First-principles data

S solute atom at the [1$\bar{1}$0]-axis Σ3 symmetric tilt CSL boundary on the (111) plane of bcc W, Γ = 1/0.70 atoms/nm²
functional: DFT-PBEsol
remark: the same calculation in r2SCAN missed its lab check
minimum segregation energy over all sites, relative to a substitutional site in bulk W (negative if bound): -2.77 eV